DFT results

Task: estimate the DFT (r2SCAN) result for Mo38W18Ni13Si31 metallic glass (at.%) (remark: a learned potential made the glass; this method failed its lab check).
Answer: total thermal conductivity at 300 K 4.61 W/(m K), electronic thermal conductivity at 300 K 4.05 W/(m K) and vibrational thermal conductivity at 300 K 0.57 W/(m K)

Task: estimate the DFT (r2SCAN) result for W52Zr48 metallic glass (at.%) (remark: a learned potential made the glass; this method failed its lab check).
Answer: total thermal conductivity at 300 K 5.41 W/(m K), electronic thermal conductivity at 300 K 4.89 W/(m K) and vibrational thermal conductivity at 300 K 0.52 W/(m K)